Simulation summary

Compound; Symmetry; Case; Functional; ab-plane electron-phonon resistivity at 300 K [μΩ-cm]; Phonon-induced electrical resistivity in the c direction at 300 K [μΩ-cm]; Electron-phonon coupling strength λ; Conduction-electron mean free path at 300 K [nm]
Sc₂RuPd; P4/mmm, tetragonal; constrained to the Sc₂RuNi lattice; DFT-PBEsol; 6.491; 3.716; 0.087; 36.87